Rb2K3InBr6 (space group C2/m) was studied in r2SCAN+SOC, where its r²SCAN bandgap including SOC equals 3.58 eV.

Nb5Si4 (space group P63/mcm) was studied in DFT (r2SCAN), where its elastic shear modulus equals 103 GPa, its E-modulus equals 263 GPa, its Poisson's ratio ν equals 0.27, its theoretical density equals 6.79 g/cc, its bulk modulus −V(∂P/∂V) equals 195 GPa and its universal elastic anisotropy (AU) equals 0.04.

Within r2SCAN+rVV10, C12H12N4O3 (space group P-1) is found to have a ΔE(VB1–VB2) of 0.09 eV.

Within DFT (r2SCAN), HgZn(SCN)4 (space group I-4, No. 82) is found to have a calculated Eg of 2.86 eV.

Within DFT (r2SCAN), Ni5IrZn6 (space group Cmmm, No. 65) is found to have a resistivity–mean free path product along the worst axis of 12.8 ×10⁻¹⁶ Ω m².

La3YN4 (space group Pm-3m, No. 221) was studied in DFT (r2SCAN), where its number of 2p electrons per nitrogen atom in filled states equals 4.0 and its barycentre of the filled part of the N 2p band referenced to the valence band edge Ev equals -1.60 eV.

Y4SeS2 (space group R-3m, No. 166) was studied in DFT (r2SCAN), where its stiffness matrix element C11 equals 139 GPa, its stiffness matrix element C12 equals 30.3 GPa, its stiffness matrix element C13 equals 57.0 GPa, its stiffness matrix element C33 equals 127 GPa, its stiffness matrix element C44 equals 44.8 GPa and its stiffness matrix element C14 equals 22.1 GPa.

Cs2HF (space group R-3m) was studied in r2SCAN+rVV10, where its basal-plane hole effective mass equals 8.2 m0 and its effective mass of holes in the c direction equals 15 m0.